Within r²SCAN, RbMgZr2F11 (rubidium magnesium zirconium fluoride) (Cm, #8) is found to have a mass density of 4.08 g cm⁻³, an energy relative to competing phases of 14 meV atom⁻¹ and a cohesive energy of 5.46 eV/atom.

Within PBE, BaCuVS4 (P4/nbm) is found to have a mass density of 3.55 g cm⁻³ and a cohesive energy of 4.45 eV/atom.

Cs2MnSnS4 (cesium manganese tin sulfide) (I-4, #82) was studied in PBE, where its mass density equals 3.66 g cm⁻³, its energy relative to competing phases equals 43 meV atom⁻¹ and its cohesive energy equals 3.45 eV/atom.

CuAu3S2 (C2/c) was studied in r²SCAN, where its mass density equals 8.90 g cm⁻³, its energy relative to competing phases equals 21 meV atom⁻¹ and its cohesive energy equals 3.48 eV/atom.

Within r²SCAN, Tc5N3 (technetium nitride) (P-6m2, #187) is found to have a mass density of 10.23 g cm⁻³, an energy relative to competing phases of 110 meV atom⁻¹, a cohesive energy of 5.80 eV/atom and a density of states at the Fermi energy of 0.65 per eV per atom.

Within PBE, KCdSb (potassium cadmium antimonide) (Pnma, #62) is found to have a mass density of 4.81 g cm⁻³, an energy relative to competing phases of -102 meV atom⁻¹, a cohesive energy of 1.85 eV/atom and a density of states at the Fermi energy of 0.00 per eV per atom.

Within r2SCAN+rVV10, CsTaSe3 (cesium tantalum selenide) (Cmc2_1, #36) is found to have a mass density of 6.06 g cm⁻³ and a cohesive energy of 4.63 eV/atom.

TiTc2O6 (P-31m) (no spin) was studied in r2SCAN+U, where its mass density equals 6.12 g cm⁻³ and its density of states at the Fermi energy equals 0.017 per eV per atom.